Simulation summary

[PBEsol] a-SiO2 with 4.1 surface OH sites per nm², band of the O-H stretch of hydrogen-bonded OH bonded to Mo and Si (one mode per cell) at the reacting site before the step O-H* + O-MoCl4* → (O)2MoCl3* + HCl (earlier: MoCl5 binds at O-H and loses Cl as HCl), A_cell = 1.5 nm² (remark: not checked against measurements; one small patch, and a learned potential made the glass): infrared intensity (per cell, field normal to the surface) = 5.0 km/mol
[r²SCAN+rVV10] otherwise H-covered Si(110), band of the Si-Si stretch of SiH3 bonded to Si (mixed with the motion of the slab's own bonds; one mode per cell) at the reacting site after the step SiH4(g) → SiH3* + H* (at two bonded surface atoms (bare Si and bare Si)), 1.3 nm² cell (remark: not checked against measurements; this method's intensities are noisy on Si and Ge, and weak ones by twofold or more; the product may have lower forms; less sure, as it couples to atoms that were held): infrared intensity (per cell, field normal to the surface) = 0.1 km/mol